Simulation summary

At the HSE06 level, the (100) surface of CsNaPo in P4/nmm (5.4 Å film) shows a computed band gap of 2.03 eV.
According to r2SCAN, a neutral V(O) center (next to 1 Mo) in La3MoO6 in R-3, No. 148 (40-atom cell) (remark: not the ground state) has a net spin moment of the cell of 12 μB and a largest spin moment on one atom of 2.009 μB.